First-principles data

Within DFT (r2SCAN), CuPt6Pd2 (P-6m2) is found to have an average Bader charge of Pd of 0.09 e, an average Bader charge of Pt of -0.09 e and an average Bader charge of Cu of 0.36 e.

Within r2SCAN+rVV10, Sn2CaS5 (P-1) is found to have an average Bader charge of Ca of 1.58 e, an average Bader charge of Sn of 1.65 e and an average Bader charge of S of -0.97 e.

In3RhLa3Ge2 (P-62m) was studied in DFT (r2SCAN), where its average Bader charge of La equals 1.39 e, its average Bader charge of Rh equals -1.21 e, its average Bader charge of In equals -0.07 e and its average Bader charge of Ge equals -1.38 e.

ScIrPtGa (Pmmm) was studied in DFT (r2SCAN), where its average Bader charge of Sc equals 1.67 e, its average Bader charge of Ir equals -1.06 e, its average Bader charge of Pt equals -1.13 e and its average Bader charge of Ga equals 0.52 e.

SnAuTlS3 (P21/m) was studied in r2SCAN+rVV10, where its average Bader charge of Tl equals 0.65 e, its average Bader charge of Au equals 0.08 e, its average Bader charge of Sn equals 1.67 e and its average Bader charge of S equals -0.80 e.

BaCa2Mg9 (R-3m) was studied in DFT (r2SCAN), where its average Bader charge of Ba equals 1.04 e, its average Bader charge of Ca equals 1.27 e and its average Bader charge of Mg equals -0.40 e.

Within DFT (r2SCAN), InAu4Ag3Ba2 (P-4m2) is found to have an average Bader charge of Ba of 1.38 e, an average Bader charge of Ag of -0.08 e, an average Bader charge of Au of -0.73 e and an average Bader charge of In of 0.40 e.

Within DFT (r2SCAN), Zn15Mn (P-6m2) is found to have an average Bader charge of Mn of 0.41 e and an average Bader charge of Zn of -0.03 e.

Ga2PdSc2 (C2/m) was studied in DFT (r2SCAN), where its average Bader charge of Sc equals 1.57 e, its average Bader charge of Pd equals -1.40 e and its average Bader charge of Ga equals -0.87 e.

Within DFT (r2SCAN), Ir2La2Ge2C (C2/m) is found to have an average Bader charge of La of 1.55 e, an average Bader charge of Ir of -0.72 e, an average Bader charge of Ge of -0.35 e and an average Bader charge of C of -0.96 e.

AlPtRuMg (F-43m) was studied in DFT (r2SCAN), where its average Bader charge of Mg equals 1.62 e, its average Bader charge of Ru equals -1.40 e, its average Bader charge of Pt equals -2.24 e and its average Bader charge of Al equals 2.02 e.

Within DFT (r2SCAN), Ni4Zn3Al (P4/mmm) is found to have an average Bader charge of Ni of -0.66 e, an average Bader charge of Zn of 0.23 e and an average Bader charge of Al of 1.95 e.

Within r2SCAN+rVV10, Cs3Dy3ZrS8 (R-3m) is found to have an average Bader charge of Cs of 0.81 e, an average Bader charge of Dy of 1.96 e, an average Bader charge of Zr of 2.24 e and an average Bader charge of S of -1.32 e.

Within DFT (r2SCAN), Cu7Mn (Fm-3m) is found to have an average Bader charge of Mn of 0.66 e and an average Bader charge of Cu of -0.09 e.

Within DFT (r2SCAN), Rh2NiFe5 (I4/mmm) is found to have an average Bader charge of Fe of 0.36 e, an average Bader charge of Ni of -0.37 e and an average Bader charge of Rh of -0.70 e.

CuLi3P3 (C2/m) was studied in DFT (r2SCAN), where its average Bader charge of Li equals 0.88 e, its average Bader charge of Cu equals 0.11 e and its average Bader charge of P equals -0.92 e.